Q: What does r2SCAN molecular dynamics give for one impact of a neutral 5 eV H atom on rearranged a-Si3N4 + F + NH system (incident along the normal, aimed at a point 0.1 Å from the highest Si atom, on a line that passes 0.69 Å from F 0.6 Å above the top and 0.10 Å from Si 0.8 Å below the top, slab at 0 K) (remark: one trajectory, not a mean; a learned potential made the glass)?
A: The maximum depth d_max of H below the topmost host atom (negative above it) is -0.46 Å, the distance of closest approach between the projectile and any F atom is 0.93 Å, the distance of closest approach between the projectile and any H atom is 1.51 Å, the distance of closest approach between the projectile and any N atom is 1.56 Å and the distance of closest approach between the projectile and any Si atom is 1.76 Å.